{"compound": "cubic AgRb2SbCl6", "method": "PBEsol", "hole mass (harmonic mean over directions) [m_e]": 0.348}
{"compound": "Mg2RbAsSe", "space_group": "No. 119", "method": "r²SCAN+D3(BJ)", "remark": "doubtful", "hole mass (harmonic mean over directions) [m_e]": 0.949}
{"compound": "Sr2ZrSnO6", "space_group": "P4/mmm", "method": "r2SCAN", "remark": "doubtful", "hole mass (harmonic mean over directions) [m_e]": 1.194}
{"compound": "In4P3As", "space_group": "Cm", "method": "rSCAN", "hole mass (harmonic mean over directions) [m_e]": 0.161}
{"compound": "ordered BaZr0.5Ti0.5O3", "space_group": "No. 123", "system": "+3% uniaxial deformation along [110], cell otherwise fixed", "method": "optB88-vdW", "hole mass (harmonic mean over directions) [m_e]": 1.305}
{"compound": "ordered ZnSe0.4Te0.6", "space_group": "No. 8", "method": "r²SCAN+D4", "hole mass (harmonic mean over directions) [m_e]": 0.255}
{"compound": "Mg2GeSnO6", "space_group": "Cc", "method": "MS2", "hole mass (harmonic mean over directions) [m_e]": 4.572}
{"compound": "rhombohedral FeBiO3", "space_group": "No. 161", "system": "(0001) plane strained biaxially by -1.5%", "method": "PBEsol", "remark": "doubtful", "hole mass (harmonic mean over directions) [m_e]": 2.434}